First-principles data

When the reaction [C7H5O2]* + Ru(tmm)(CO)3 → [C7H5O2]Ru(tmm)(CO)2* + CO (Ru(tmm)(CO)3 = tricarbonyl(trimethylenemethane)ruthenium) at a full inhibitor layer of benzoic acid (bound by PhCOOH + OH* → C7H5O2* + H2O; 3.4 per nm²) on amorphous SiO2 film surface with an areal OH density of 4.1/nm² (10 Pa gas pressure, 1.45 nm² cell) is calculated with transition-state theory on r2SCAN+rVV10 (remark: not checked against measurements; one patch of a glass that a learned potential made; the slab has a lower form; with estimated vibrations), the Arrhenius activation energy at 250 °C, relative to the adsorbed state is 1.93 eV, the log10(A / s⁻¹) for the reaction from the adsorbed state at 250 °C is 11.9, the lg(k/s⁻¹) for the reaction starting from the adsorbed state, 250 °C is -6.7, the log10 of the reverse rate constant in s⁻¹ at 250 °C is 8.9 and the log10 of the reaction probability per surface collision at 250 °C is -19.5.